Calculated properties

[DFT-r2SCAN] Ag2Nb4O11 in Cc: elastic modulus c11 = 174 GPa, elastic modulus c12 = 139 GPa, elastic modulus c13 = 94.5 GPa, elastic modulus c22 = 311 GPa, elastic modulus c23 = 95.6 GPa, elastic modulus c33 = 244 GPa
[DFT-r2SCAN] tetragonal MgHfWO6 in P42nm, no. 102: elastic modulus c11 = 250 GPa, elastic modulus c12 = 163 GPa, elastic modulus c13 = 116 GPa, elastic modulus c33 = 393 GPa, elastic modulus c44 = 89.7 GPa, elastic modulus c66 = 180 GPa
[r2SCAN and HSE06] tetragonal CuGaAlO4 in P4122, no. 91: elastic modulus c11 = 397 GPa, elastic modulus c12 = 109 GPa, elastic modulus c13 = 157 GPa, elastic modulus c33 = 247 GPa, elastic modulus c44 = 111 GPa, elastic modulus c66 = 52.3 GPa
[DFT-r2SCAN] rhombohedral MgIn2SnO6 in R3, no. 146: elastic modulus c11 = 296 GPa, elastic modulus c12 = 138 GPa, elastic modulus c13 = 98.8 GPa, elastic modulus c33 = 232 GPa, elastic modulus c44 = 73.5 GPa, elastic modulus c14 = 10.5 GPa
[DFT-r2SCAN] monoclinic ordered ZnSiAs1.5P0.5 in C2, no. 5: elastic modulus c11 = 149 GPa, elastic modulus c12 = 57.7 GPa, elastic modulus c13 = 37.8 GPa, elastic modulus c22 = 129 GPa, elastic modulus c23 = 56.1 GPa, elastic modulus c33 = 149 GPa
[DFT-r2SCAN] Ag4HgGe2S7 in Cc: elastic modulus c46 = 0.3 GPa
[r2SCAN+rVV10 and r2SCAN] trigonal ordered WTe0.5Se1.5 in P3m1, no. 156: elastic modulus c11 = 187 GPa, elastic modulus c12 = 36.8 GPa, elastic modulus c13 = 11.4 GPa, elastic modulus c33 = 48.2 GPa, elastic modulus c44 = 16.7 GPa, elastic modulus c14 = 0.0 GPa
[DFT-r2SCAN] Al10Si2O19 in Pm: elastic modulus c11 = 205 GPa, elastic modulus c12 = 61.8 GPa, elastic modulus c13 = 83.0 GPa, elastic modulus c22 = 386 GPa, elastic modulus c23 = 96.7 GPa, elastic modulus c33 = 147 GPa
[r2SCAN+rVV10 and r2SCAN] rhombohedral CuAlP2Se6 in R3, no. 146: elastic modulus c15 = 2.1 GPa
[DFT-r2SCAN] rhombohedral Ba3Lu4O9 in R3, no. 146: elastic modulus c11 = 213 GPa, elastic modulus c12 = 91.1 GPa, elastic modulus c13 = 60.3 GPa, elastic modulus c33 = 234 GPa, elastic modulus c44 = 44.5 GPa, elastic modulus c14 = -2.8 GPa
[r2SCAN+rVV10 and r2SCAN] monoclinic Ge2P2S6 in Pc, no. 7: elastic modulus c46 = -1.5 GPa
[DFT-r2SCAN] Cu2SiS3 in Cmc21: elastic modulus c44 = 32.3 GPa, elastic modulus c55 = 34.5 GPa, elastic modulus c66 = 37.4 GPa